Crystal	Symmetry	System	Theory	Remark	Energy of the lowest plasmon for the best-conducting or the mean polarisation [eV]
Sn5SbTe4	R-3m	-	r²SCAN+rVV10, for the best-conducting or the mean polarisation	above a zero of ε1 at 0.68 eV that is too damped to count	14.80
AlFe6B2	Immm, orthorhombic	-	r²SCAN, for the best-conducting or the mean polarisation	-	21.41
Pt7Sb	Fm-3m, cubic	-	r²SCAN, for the best-conducting or the mean polarisation	above a zero of ε1 at 5.63 eV that is too damped to count	23.67
YNiIn2	Cmcm	-	r²SCAN+rVV10, for the best-conducting or the mean polarisation	above a zero of ε1 at 1.08 eV that is too damped to count	12.73
ScPrGe	I4/mmm, tetragonal	-	r²SCAN, for the best-conducting or the mean polarisation	above a zero of ε1 at 0.50 eV that is too damped to count	13.92
hafnium digermanide	Cmcm, orthorhombic	-	r²SCAN, for the best-conducting or the mean polarisation	above a zero of ε1 at 0.89 eV that is too damped to count	18.52
NiTa2B2	Immm, orthorhombic	-	r²SCAN, for the best-conducting or the mean polarisation	above a zero of ε1 at 1.69 eV that is too damped to count	22.60
ThPt2Ge2	P4/nmm	-	r²SCAN, for the best-conducting or the mean polarisation	above a zero of ε1 at 1.25 eV that is too damped to count	16.12
Sc5Rh4Si6	Immm	-	r²SCAN+rVV10, for the best-conducting or the mean polarisation	above a zero of ε1 at 0.98 eV that is too damped to count	19.01
Heusler InMnPd2	-	-	r²SCAN, for the best-conducting or the mean polarisation	above a zero of ε1 at 2.54 eV that is too damped to count	11.89
Pb3CuHf5	P6_3/mcm, hexagonal	-	r²SCAN, for the best-conducting or the mean polarisation	above a zero of ε1 at 1.43 eV that is too damped to count	15.68
Cu3Au-type Pt3Sc	-	-	r²SCAN, for the best-conducting or the mean polarisation	above a zero of ε1 at 1.01 eV that is too damped to count	11.64
neodymium hexaboride	Pm-3m, cubic	-	r²SCAN, for the best-conducting or the mean polarisation	-	1.97
Al7Cu2Y3	R-3m, rhombohedral	-	r²SCAN, for the best-conducting or the mean polarisation	above a zero of ε1 at 0.89 eV that is too damped to count	14.76
Ir2NbTi3	P4mm, tetragonal	-	r²SCAN, for the best-conducting or the mean polarisation	above a zero of ε1 at 0.54 eV that is too damped to count	11.09
D019 Fe3Ge	-	-	r²SCAN, for the best-conducting or the mean polarisation	above a zero of ε1 at 4.12 eV that is too damped to count	18.43
La3Pd4Zn7	C2/m	-	r²SCAN, for the best-conducting or the mean polarisation	-	12.28
GaPdSr2	R3m, rhombohedral	-	r²SCAN, for the best-conducting or the mean polarisation	above a zero of ε1 at 4.32 eV that is too damped to count	6.82
4Ha-niobium(IV) selenide	-	-	r²SCAN+rVV10, for the best-conducting or the mean polarisation	above a zero of ε1 at 0.43 eV that is too damped to count	20.70
GaFe3Si2	P6/mmm, hexagonal	wavelength: 413, thickness: 10	r²SCAN, for the best-conducting or the mean polarisation	above a zero of ε1 at 0.47 eV that is too damped to count	19.68
Hf6CN2	P-31m, trigonal	-	r²SCAN, for the best-conducting or the mean polarisation	above a zero of ε1 at 1.42 eV that is too damped to count	16.89
TaCaB4	P6/mmm, hexagonal	-	r²SCAN, for the best-conducting or the mean polarisation	above a zero of ε1 at 0.88 eV that is too damped to count	19.84
Rh4Ru5	R-3m, rhombohedral	-	r²SCAN+rVV10, for the best-conducting or the mean polarisation	-	10.18
high-temperature V3O5	C2/c	-	r²SCAN, for the best-conducting or the mean polarisation	above a zero of ε1 at 0.32 eV that is too damped to count	2.12